Calculated properties

With SevenNet-l3i5+D3(BJ) (machine-learned potential), we obtain for a 2D sheet of thorium tritelluride (P2₁/m, monoclinic) (1 layer thick) a cleavage energy of 0.4 J/m².
Calculations on a 2D sheet of GeSb₂Se₂Te₂ (R3m, rhombohedral) (2-layer slab) with LDA yield a cleavage energy of 0.5 J/m².